## Ni5Cu7 in P3m1, under 1.5 GPa pressure
SOGGA results
net magnetic moment μ: 0.2 Bohr magnetons per atom

## MnFe8Co3Pd4 in P4mm
PBEsol results
net magnetic moment μ: 1.7 Bohr magnetons per atom

## Pu2O2S in P-3m1, under uniaxial strain of +0.8% in the [0001] direction
HSE12s results
net magnetic moment μ: 2.0 Bohr magnetons per atom

## YRu2Hg3 in P6/mmm, at the lattice parameters of YRu2Zn3
r2SCAN results
net magnetic moment μ: 0.3 Bohr magnetons per atom

## CrSbF6 in R-3
MVS results
net magnetic moment μ: 0.4 Bohr magnetons per atom

## CrCo2Sn in Fm-3m
HSE06 results
net magnetic moment μ: 1.1 Bohr magnetons per atom

## URhIn in P-62m, (0001) in-plane biaxial strain of +1.5%
r2SCAN results
net magnetic moment μ: 0.8 Bohr magnetons per atom

## TiBi2FeO6 in R3
rev-vdW-DF2+U results
net magnetic moment μ: 0.4 Bohr magnetons per atom

## Co3CuAl2 in P3m1, under 4.5 GPa pressure
r2SCAN results
net magnetic moment μ: 0.8 Bohr magnetons per atom

## TiAg2Al in P4/mmm
r2SCAN results
net magnetic moment μ: 0.3 Bohr magnetons per atom

## MnCl2 in P4/nbm
PBEsol results
net magnetic moment μ: 0.0 Bohr magnetons per atom

## Cr2VNb2N5 in P-1, C2/m-ordered
PBEsol results
net magnetic moment μ: 0.5 Bohr magnetons per atom

## RbOsBr6 in R-3m, under 1 GPa pressure
PBEsol results
remark: doubtful: two programs disagree under PBEsol
net magnetic moment μ: 0.4 Bohr magnetons per atom

## CaFe2Si2 in I4/mmm, under 2 GPa pressure
LDA results
net magnetic moment μ: 0.5 Bohr magnetons per atom

## NiIn2S4 in I-4
vdW-DF2 results
net magnetic moment μ: 0.3 Bohr magnetons per atom

## C8H32B6CrO2 in P2_1/c, under 4.5 GPa pressure
rVV10 results
remark: not the ground state; doubtful: a reported test of magnetic order or of stability may not show what is said of it
net magnetic moment μ: 0.0 Bohr magnetons per atom

## TiMnIrRu in P4/nmm
HSE06 results
net magnetic moment μ: 1.1 Bohr magnetons per atom

## BaLuCr2O6 in P1
PBE+U results
net magnetic moment μ: 0.5 Bohr magnetons per atom

## BaAg2MnS4 in I222
HSE06 results
net magnetic moment μ: 0.4 Bohr magnetons per atom

## Cr2CdC in Cm, parallel spins
rVV10 results
remark: doubtful
net magnetic moment μ: 0.0 Bohr magnetons per atom

## MnGa2 in P4/mmm
r2SCAN results
net magnetic moment μ: 0.7 Bohr magnetons per atom

## Co8InGeAl6 in Fmmm
r2SCAN results
net magnetic moment μ: 0.2 Bohr magnetons per atom

## Sr2RuMnO6 in P4/mbm
PBEsol results
net magnetic moment μ: 0.4 Bohr magnetons per atom

## BaMn2NP in Cmcm, at 2.5 GPa
PBEsol results
remark: not the ground state
net magnetic moment μ: 0.5 Bohr magnetons per atom

## Co3Pt5 in Cmmm, spins ferromagnetic
SOGGA11 results
net magnetic moment μ: 0.9 Bohr magnetons per atom

## CoPt4 in R-3m, parallel spins
LDA results
net magnetic moment μ: 0.5 Bohr magnetons per atom

## HfMnCoPt in Pmmm
BLYP results
net magnetic moment μ: 1.0 Bohr magnetons per atom

## Ru4IrCo in P3m1, -2.4% uniaxial deformation along [11-20], cell otherwise fixed
r2SCAN results
net magnetic moment μ: 0.3 Bohr magnetons per atom

## TaNi7 in Fm-3m
BLYP results
net magnetic moment μ: 0.1 Bohr magnetons per atom

## SrCoGaO6 in P-31c
HSE06 results
net magnetic moment μ: 0.4 Bohr magnetons per atom

## Co7MnNi2 in P3m1
PBEsol results
remark: doubtful
net magnetic moment μ: 1.1 Bohr magnetons per atom

## alpha-oxygen (O), under uniaxial strain of +1% in the [010] direction
HSE06+D3 results
remark: doubtful: a reported test of magnetic order or of stability may not show what is said of it
net magnetic moment μ: 1.0 Bohr magnetons per atom